Simulation summary

## NdMnSbO (P4/nmm)
r2SCAN results
mean Bader basin volume (Nd): 18.6 Å³
mean Bader basin volume (Mn): 15.2 Å³
mean Bader basin volume (Sb): 36.1 Å³
mean Bader basin volume (O): 13.8 Å³